Simulation summary

- RbSeO2F (Ama2, orthorhombic): at 0 K, r²SCAN largest clamped electro-optic coefficient 10.59 pm/V, n³r^S in the optimum orientation 39.5 pm/V, highest ratio of constant-strain n³r to relative permittivity along the field 7.45 pm/V
- YMg2ZnN3 (P63/mmc): DD-r²SCANH with spin-orbit coupling calculated bandgap energy 2.39 eV
- AcAgTe2 (P-421m): r²SCAN+rVV10 atomic volume 36.0 Å³ per atom
- TiSF (Pmmn, orthorhombic): r²SCAN, for the best-conducting or the mean polarisation lowest plasmon energy (best-conducting or mean polarization) 2.47 eV
- ZrIrPt (Pnma, orthorhombic), wavelength: 450, thickness: 10: PBEsol, for the best-conducting or the mean polarisation lowest plasmon energy (best-conducting or mean polarization) 13.05 eV
- TbB2C2 (P4/mbm, tetragonal): r²SCAN (remark: 4f moments left out) net spin moment 0.00 μB/atom
- NaYb3N (P6_3/mmc, hexagonal): r²SCAN+rVV10 heat of formation -0.54 eV/atom
- Fr2YAcS4 (P-3m1, trigonal): r²SCAN heat of formation -2.08 eV/atom
- LaNi3Pt2 (Cmmm, orthorhombic): r²SCAN heat of formation -0.60 eV/atom
- V2MoO8 (Cm, monoclinic): r²SCAN high-frequency relative permittivity 5.52, frequency of the lowest-lying optical mode -114 cm-1, top of the phonon spectrum at Γ with the LO–TO correction applied 1088 cm-1, highest principal index of refraction 2.57, maximum principal value of the vanadium Born effective charge tensor 7.20 e
- ThTe2 (P4/nmm): HSE calculated direct band gap 0.64 eV
- Cs2TlScI6 (Fm-3m, cubic): r²SCAN electron DOS mass 12.024 m_0, lightest principal electron mass 5.234 m_0, m*e along the heaviest axis 5.234 m_0, energy of the next band above the CBM at the same k-point, relative to the CBM 0.25 eV, density of states effective mass of holes mdh 3.51 m_0, hole effective mass in the lightest direction 1.295 m_0
- Ac2Zr3O9 (P-1, triclinic): r²SCAN, of the electrons alone, at long wavelengths index of refraction (n) 2.129, n_max − n_min 0.080
- NaAlSiO4 (Cc, monoclinic): HSE static relative permittivity 5.7 [experimental value: NaAlSiO4 (nepheline, P63): static permittivity = 6.2 (at 50 Hz)]
- Zn2Pt3O8 (C2/m, monoclinic), temperature: 300: Boltzmann equation in PET-MAD, on a structure that the potential relaxed and DFT didn't coherence (tunnelling) conductivity normalised to total κL at room temperature (BTE, MLIP force constants) 1 %, fractional four-phonon scattering rate Γ4/Γ_tot of heat-carrying phonons at room temperature from the Boltzmann transport equation (BTE) using an ML interatomic potential 6 %, phonon MFP at 50% of cumulative κL at room temperature from the Boltzmann transport equation with an MLIP 196.6 nm
- ZrReBe (Pnma, orthorhombic): r²SCAN solar absorptance of a flat surface 41 %, plasmonic FOM (−Re ε/Im ε) at 450 nm 0.09, reflectance (450 nm) 54 %, polarization contrast in reflectance at 450 nm 11 points